Computed values

HfIn2F8 [C2/m] by MGGAC → theoretical min. direct gap 4.333 eV
LiCN [Pnma], +3.6% shear strain between [001] and [010] by DFT (r2SCAN) → theoretical min. direct gap 5.927 eV
monoclinic In8Al2P8BiSb [Pm], (010) biaxial strain, ε = -1% by vdW-DF2 (remark: doubtful: the gap is so narrow that the bands may be crossed or inverted) → theoretical min. direct gap 0.076 eV
triclinic SrSbS4 [P-1], +3% (001) biaxial strain, out-of-plane dimension fixed by r2SCANh → theoretical min. direct gap 1.948 eV